DFT results

tetragonal SrTiO$_3$(001) with TiO$_2$ termination, initially bare, after uptake of 14.9 HCl/nm², 1.21 nm² surface cell; r2SCAN+rVV10 (remark: a rebuilt layer, which a real surface needn't reach; from a provisional projection); mean ICOHP of the intact back bonds to Sr, Ti before the modification (surface O bonded to 1 H of the added atoms): -1.79 eV; mean ICOHP of the intact back bonds to Sr, Ti after the modification (surface O bonded to 1 H of the added atoms): -1.68 eV